Computed values

Calculations on Ru2 Sc1 Zr1 (space group Fm3̄m, no. 225) with DFT (r2SCAN) yield an imaginary part of the interband dielectric function averaged over 800–2500 nm of 18.0, a volume-normalized absorption cross-section of a small spherical particle in water, averaged over λ = 700–1350 nm of 6.6 μm² per μm³ and a volume-normalized absorption cross-section of a small spherical particle in water, averaged over λ = 400–700 nm of 11.7 μm² per μm³.

Calculations on Al4 C4 Hf1 (space group P3̄m1, no. 164) with DFT (r2SCAN) yield an imaginary part of the interband dielectric function averaged over 800–2500 nm of 3.5, a volume-normalized absorption cross-section of a small spherical particle in water, averaged over λ = 700–1350 nm of 3.4 μm² per μm³ and a volume-normalized absorption cross-section of a small spherical particle in water, averaged over λ = 400–700 nm of 10.5 μm² per μm³.

Calculations on Al3 N1 Ti5 (space group P6₃/mcm, no. 193) with DFT (r2SCAN) yield an imaginary part of the interband dielectric function averaged over 800–2500 nm of 36.6, a volume-normalized absorption cross-section of a small spherical particle in water, averaged over λ = 700–1350 nm of 4.4 μm² per μm³ and a volume-normalized absorption cross-section of a small spherical particle in water, averaged over λ = 400–700 nm of 18.0 μm² per μm³.

With r2SCAN+rVV10, we obtain for B3 Ge2 Ni8 (space group Pmmn, no. 59) an imaginary part of the interband dielectric function averaged over 800–2500 nm of 38.0, a volume-normalized absorption cross-section of a small spherical particle in water, averaged over λ = 700–1350 nm of 4.0 μm² per μm³ and a volume-normalized absorption cross-section of a small spherical particle in water, averaged over λ = 400–700 nm of 16.1 μm² per μm³.

Calculations on Ba1 Nb7 O9 (space group P4/mmm, no. 123) with DFT (r2SCAN) yield an imaginary part of the interband dielectric function averaged over 800–2500 nm of 17.9, a volume-normalized absorption cross-section of a small spherical particle in water, averaged over λ = 700–1350 nm of 6.2 μm² per μm³ and a volume-normalized absorption cross-section of a small spherical particle in water, averaged over λ = 400–700 nm of 18.6 μm² per μm³.

Calculations on Ru1 Ti5 (space group C2/m, no. 12) with DFT (r2SCAN) yield an imaginary part of the interband dielectric function averaged over 800–2500 nm of 35.7, a volume-normalized absorption cross-section of a small spherical particle in water, averaged over λ = 700–1350 nm of 4.5 μm² per μm³ and a volume-normalized absorption cross-section of a small spherical particle in water, averaged over λ = 400–700 nm of 10.6 μm² per μm³.

With DFT (r2SCAN), we obtain for YNi3Si2 (space group P6/mmm) an imaginary part of the interband dielectric function averaged over 800–2500 nm of 21.2, a volume-normalized absorption cross-section of a small spherical particle in water, averaged over λ = 700–1350 nm of 8.2 μm² per μm³ and a volume-normalized absorption cross-section of a small spherical particle in water, averaged over λ = 400–700 nm of 16.0 μm² per μm³.

With DFT (r2SCAN), we obtain for V3Rh5 (space group Amm2) an imaginary part of the interband dielectric function averaged over 800–2500 nm of 67.0, a volume-normalized absorption cross-section of a small spherical particle in water, averaged over λ = 700–1350 nm of 2.23 μm² per μm³ and a volume-normalized absorption cross-section of a small spherical particle in water, averaged over λ = 400–700 nm of 6.7 μm² per μm³.

With DFT (r2SCAN), we obtain for Bi1 S2 Sc4 (space group Cmcm, no. 63) an imaginary part of the interband dielectric function averaged over 800–2500 nm of 32.9, a volume-normalized absorption cross-section of a small spherical particle in water, averaged over λ = 700–1350 nm of 7.8 μm² per μm³ and a volume-normalized absorption cross-section of a small spherical particle in water, averaged over λ = 400–700 nm of 21.6 μm² per μm³.

Calculations on N4 Ti3 W1 (space group Pm3̄m, no. 221) with DFT (r2SCAN) yield an imaginary part of the interband dielectric function averaged over 800–2500 nm of 19.3, a volume-normalized absorption cross-section of a small spherical particle in water, averaged over λ = 700–1350 nm of 1.18 μm² per μm³ and a volume-normalized absorption cross-section of a small spherical particle in water, averaged over λ = 400–700 nm of 43.6 μm² per μm³.

Calculations on Fe4 Ni1 (space group R3̄m, no. 166) with DFT (r2SCAN) yield an imaginary part of the interband dielectric function averaged over 800–2500 nm of 26.5, a volume-normalized absorption cross-section of a small spherical particle in water, averaged over λ = 700–1350 nm of 4.8 μm² per μm³ and a volume-normalized absorption cross-section of a small spherical particle in water, averaged over λ = 400–700 nm of 16.7 μm² per μm³.

With DFT (r2SCAN), we obtain for Co4 Ga1 Ge3 (space group R3, no. 146) an imaginary part of the interband dielectric function averaged over 800–2500 nm of 16.6, a volume-normalized absorption cross-section of a small spherical particle in water, averaged over λ = 700–1350 nm of 2.57 μm² per μm³ and a volume-normalized absorption cross-section of a small spherical particle in water, averaged over λ = 400–700 nm of 12.2 μm² per μm³.